Calculated properties

* trigonal ZrSeTe (space group P3m1, No. 156), two-dimensional structure, N = 2 layers: PBE+D3(BJ) (remark: doubtful) vacuum work function 4.89 eV
* rhombohedral MgZnSe2 (space group R3m, No. 160), (11-20) surface, thickness t = 4.1 Å: HSE06@PBE calculated bandgap 3.65 eV
* Ge7SeTe6 (space group R3), neutral Se-on-Te antisite (site 1 of 2), 28-atom cell, from the pure elements: DFT-LDA (remark: doubtful: it includes the strain energy of another functional's geometry) energy of formation -0.11 eV
* orthorhombic Ni2PI (space group Pmn2_1, No. 31), (100) surface, thickness t = 5.2 Å: r²SCAN+rVV10 vacuum work function 5.41 eV
* trigonal Cd2STe (space group P3m1, No. 156), (11-20) surface, thickness t = 4.3 Å: SevenNet-l3i5 (machine-learned potential) E_surf 0.14 J/m²
* tetragonal CuSnO2 (space group P4mm, No. 99), two-dimensional structure, N = 3 layers: PBE+D3(BJ) average distance from each atom to its closest neighbor 2.024 Å, thickness between the outermost atoms 10.24 Å, average spacing between neighboring layers 4.343 Å
* orthorhombic Nb4W8TaMo (space group Amm2, No. 38): DFT (PBE) average volume per atom 16.7 Å3/atom
* rhombohedral OsPt4 (space group R-3m, No. 166), (10-11) surface, thickness t = 4.8 Å: DFT (PBEsol) average distance from each atom to its closest neighbor 2.551 Å, film thickness (nucleus to nucleus) 3.040 Å, minimum nearest-neighbour distance 2.523 Å